Compound & Space group & System & Functional & Remark & Result \\
\hline
monoclinic IGZO (InGaZnO4) & P2/m & Hg_Ga center, cation-ordered structure, lowest-energy configuration for each charge state & HSE06 & not checked against measurements & (1+/0) donor level above the valence band 0.41 eV; linear pressure coefficient of ε(+1/0) − E_VBM 0 meV/GPa; pressure coefficient of EC − ε(+1/0) 23 meV/GPa \\
SiH* → H* + Si* on Ni(111) & - & - & r²SCAN+rVV10//rev-vdW-DF2 & the same calculation in rev-vdW-DF2 missed its lab check; the saddle is mainly another motion than the bond's breaking & activation barrier relative to the adsorbed reactant 0.59 eV \\
TiO2 (anatase, 8 f.u.) with Dy on 1 of the Ti sites and F on 1 of the O sites & - & most stable configuration found, fully relaxed cell, Cm symmetry, parent anatase axes a ≤ b & LDA & not checked against measurements; the anatase cell is probably only metastable; the cell is polar, so this may be a frozen ferroelectric's response; includes local shifts around the defects & point-charge polarization with formal ionic charges 5.8 μC/cm2 \\
α-Ga2O3 & R-3c & Cr on Ga's site & HSE06 & - & closest chromium–oxygen distance, charge state 0 1.96 Å; magnitude of the Cr displacement from its lattice site for defect charge 0 0.09 Å \\